First-principles data

| Compound | System | Method | Breaking Ta–Cl bond length [Å] | MBO of the breaking Ta–Cl bond | Breaking H–Br bond length [Å] | MBO of the breaking H–Br bond | r(Ta–Br) for the bond being formed [Å] | Mayer bond order of the developing tantalum–bromine bond |
|---|---|---|---|---|---|---|---|---|
| transition state for the gas-phase protolysis reaction TaCl5 + HBr → TaBrCl4 + HCl | on the singlet potential energy surface | ωB97X-D3(BJ) | 2.54 | 0.63 | 1.66 | 0.50 | 2.72 | 0.57 |